Simulation summary

We ran SCAN on Zn2TaN3 (Cmc21) (remark: doubtful: it includes the strain energy of another functional's geometry) and found that its energy of formation is -0.69 eV per atom.

We ran MACE-MPA-0 (machine-learned potential) on bismuth on the lead site in Sr₂CaPbSe₄ (P2/m) (1/4 substitution) and found that its substitution energy is 0.99 eV.

We ran SCAN+rVV10 on a neutral potassium-site vacancy (next to 6 I) in K₅AuI₄ (I4/mmm) (periodic cell with 30 atoms) and found that its computed widest gap near the Fermi level is 3.498 eV and its computed gap between filled and empty levels is 0.000 eV.

We ran r²SCAN on S substituting for O (next to 1 Ca, 1 Te and 1 Zr) in CaZr2TeO8 (Cmmm) (1 in 16) and found that its substitution energy is 3.75 eV.

When Rb₃Cd₂Cl₇ (I4/mmm) is calculated with HSE06, the computed smallest direct gap is 4.383 eV.

When the GdZnPO (112̄0) surface (R3̄m) (film 7.8 angstroms in thickness) is calculated with r²SCAN, the largest spin moment on one atom is 6.899 μB.

We ran rVV10 on technetium on the rhenium site in nickel perrhenate (NiRe₂O₈) (P3̄m1) (1/6 substitution) and found that its net spin moment of the cell is 6 μB and its largest spin moment on one atom is 1.613 μB.

When the V₂Ir₃Al (110) surface (P4/mmm) (film 7.9 angstroms in thickness) is calculated with r2SCAN+SOC, the density of states within about 0.2 eV of the Fermi level is 0.957 states/eV per atom.

When a neutral N interstitial in Ba3Ge2Te6 (I4/mmm) (33-atom cell) is calculated with PBEsol (remark: doubtful: the average over energy may be far from the value at the Fermi level itself, and can even change the other way), the density of states within about 0.4 eV of the Fermi level is 0.326 states/eV per atom.

When HfZr2Ga2 (P4/mbm) is calculated with HSE06, the bulk modulus is 121 GPa.

We ran PBEsol on Cd substituting for Al in LiCuAl2Se4 (I-42m) (1 in 8) and found that its substitution energy is 1.50 eV.

When Ca2Zn4Ga3Al (P-4m2) is calculated with HSEsol, the density of states within about 0.4 eV of the Fermi level is 0.281 states/eV per atom.

When YTi2Ga2 (I4/mmm) is calculated with PET-OMat-S (machine-learned potential), the energy of formation is -0.41 eV per atom.

We ran MS-PBEl on a neutral nitrogen-site vacancy (site 4 of 4) in Hf₄NbCN₄ (Cm) (periodic cell with 30 atoms) and found that its density of states within about 0.4 eV of the Fermi level is 0.321 states/eV per atom.

We ran LDA on Cd₄SSeTe₂ (Pmm2) and found that its computed widest gap near the Fermi level is 0.256 eV and its computed gap between filled and empty levels is 0.256 eV.

When MoWB (P4/mbm) is calculated with BEEF-vdW, the density of states within about 0.4 eV of the Fermi level is 0.593 states/eV per atom.

When SrCaPd₂Ga₄Si₂ (C2) is calculated with PET-OMat-S (machine-learned potential), the transverse speed of sound in a polycrystal is 2.259 km/s and the elastic Debye temperature is 280.2 K.

When a neutral Hf vacancy in HfIr3B4 (P-3) (48-atom cell, from the pure elements) is calculated with PBEsol, the defect formation energy is 2.70 eV.

We ran PBEsol+DMFT on TiNbO₄ (I4₁md) and found that its computed band gap is 0.00 eV.

When Cs₂VF₂Br₄ (I4/mmm) is calculated with HSE06, the density is 3.590 g/cm³, the mean distance to the nearest neighbour is 2.546 Å, the lattice constant a is 7.824 Å, the lattice constant c is 10.19 Å and the mean distance from Cs to its 12 nearest neighbours is 3.842 Å.

We ran PBEsol on the (100) surface of Ta10W (C2/m) (5.8 Å film) and found that its surface energy is 3.10 J/m².

When Nb₈Cu (Fmmm) is calculated with r2SCAN+SOC, the computed band gap is 0.00 eV.

We ran r²SCAN on a neutral Fe vacancy in UFeSi (Pnma) (24-atom cell) (remark: doubtful) and found that its density of states within about 0.4 eV of the Fermi level is 0.907 states/eV per atom, its spin polarisation near the Fermi level is 29.61 %, its net spin moment of the cell is 10.93 μB and its largest spin moment on one atom is 2.023 μB.

When a neutral calcium-site vacancy (11-fold site) in Ca₄Ni₃Bi₈ (P4̄m2) (supercell size: 30 atoms, reference: pure elements) is calculated with r2SCAN+rVV10, the defect formation energy is 2.79 eV.

When the Au₃Ag₂Sn₃ (101̄1) surface (P6₃/mcm) (film 11.2 angstroms in thickness) is calculated with HISS, the computed band gap is 0.00 eV.

When lithium on the silicon site in scheelite-type zirconium orthosilicate (1/4 substitution) is calculated with PBEsol, the net spin moment of the cell is 3 μB and the largest spin moment on one atom is 0.432 μB.

We ran r²SCAN on AgAlSSe (Cc) and found that its volume is 22.8 Å³ per atom.

We ran PBEsol on the Ca₄Ag₂InGa (112̄0) surface (R3̄m) (film 5.2 angstroms in thickness) and found that its surface energy is 0.68 J/m².

We ran r²SCAN on NaBC (P6₃/mmc) and found that its lattice constant a is 2.807 Å and its lattice constant c is 8.313 Å.

When LaYMn₄Si₄ (P4/mmm) is calculated with r²SCAN, the lattice constant a is 3.934 Å and the lattice constant c is 10.73 Å.

We ran HSE06 on Y₂MnAuC (P4/mmm) and found that its largest spin moment on one atom is 3.497 μB.

When SbP₅ (P2₁/m) is calculated with r2SCAN+SOC (remark: doubtful: it includes the strain energy of another functional's geometry), the energy of formation is 0.10 eV per atom.